Simulation summary

Al2Ca5Sb6 [Pbam, orthorhombic], gap: HSE06, wavelength: 365, period: 100, width: 30, height: 200 by Meep, on r2SCAN with the gap of HSE06 => transmittance of the wire-grid polariser at a wavelength of 365 nm 49 %